First-principles data

Within r²SCAN, Sb-121 Moessbauer spectrometry of IrYbSb [Pnma, orthorhombic] is found to have an isomer shift (IS) at the Sb site relative to InSb of 2.36 mm/s, an antimony nuclear quadrupole coupling e²Qq of -4.39 mm/s, an antimony electric field gradient (Vzz) of 10.0 ×10²¹ V/m² and a quadrupole asymmetry parameter for antimony of 0.06.
The 121Sb Mössbauer spectrum of Rh2SbAs [Pmn21] was studied in r²SCAN, where its isomer shift (IS) at the Sb site relative to InSb equals 1.01 mm/s, its antimony nuclear quadrupole coupling e²Qq equals 6.37 mm/s, its antimony electric field gradient (Vzz) equals -14.5 ×10²¹ V/m² and its quadrupole asymmetry parameter for antimony equals 0.63.
Within r2SCAN+rVV10, Sb-121 Moessbauer spectrometry of TcSbO₂F₈ [P2₁/c, monoclinic] is found to have an isomer shift (IS) at the Sb site relative to InSb of 9.78 mm/s, an antimony nuclear quadrupole coupling e²Qq of -8.24 mm/s, an antimony electric field gradient (Vzz) of 18.8 ×10²¹ V/m² and a quadrupole asymmetry parameter for antimony of 0.03.
The 121Sb Mössbauer spectrum of Ag2Au2Sb [P4/mbm] was studied in r²SCAN, where its isomer shift (IS) at the Sb site relative to InSb equals -3.40 mm/s, its antimony nuclear quadrupole coupling e²Qq equals 2.63 mm/s, its antimony electric field gradient (Vzz) equals -6.00 ×10²¹ V/m² and its quadrupole asymmetry parameter for antimony equals 0.00.
The 121Sb Mössbauer spectrum of Au3Bi5Sb [P31m] was studied in r2SCAN+rVV10, where its isomer shift (IS) at the Sb site relative to InSb equals -2.10 mm/s, its antimony nuclear quadrupole coupling e²Qq equals -0.99 mm/s, its antimony electric field gradient (Vzz) equals 2.25 ×10²¹ V/m² and its quadrupole asymmetry parameter for antimony equals 0.00.
The 121Sb Mössbauer spectrum of Mn2Pd3Sb [P-3m1] was studied in r²SCAN, where its isomer shift (IS) at the Sb site relative to InSb equals 1.80 mm/s and its antimony nuclear quadrupole coupling e²Qq equals -0.11 mm/s.
Within r2SCAN+rVV10, the 121Sb Mössbauer spectrum of TiSbSe4 [C2/m] is found to have an isomer shift (IS) at the Sb site relative to InSb of -2.70 mm/s, an antimony nuclear quadrupole coupling e²Qq of -1.76 mm/s, an antimony electric field gradient (Vzz) of 4.02 ×10²¹ V/m² and a quadrupole asymmetry parameter for antimony of 0.39.
Within r2SCAN+rVV10, Sb-121 Moessbauer spectrometry of ScBaSb [P4/nmm, tetragonal] is found to have an isomer shift (IS) at the Sb site relative to InSb of 1.51 mm/s, an antimony nuclear quadrupole coupling e²Qq of -1.68 mm/s, an antimony electric field gradient (Vzz) of 3.84 ×10²¹ V/m² and a quadrupole asymmetry parameter for antimony of 0.00.